Pd2Se (space group P6_3/mmc, hexagonal) / HSE06 hybrid DFT / calculated bandgap energy 0.00 eV; vs lab value: Pd2Se (phase not stated): band gap = 0 eV (a metal, no gap)
Al4GaN8Sc3 (space group Cm, monoclinic) / GW (G0W0@r2SCAN) / calculated bandgap energy 4.48 eV
GaNNb3 (space group Cmcm, orthorhombic), under biaxial strain of +1.6% in the (001) plane / HSE06 hybrid DFT / calculated bandgap energy 0.00 eV
carbon ditelluride (space group R-3c, rhombohedral), at a pressure of 1 GPa / DFT-LDA / calculated bandgap energy 0.84 eV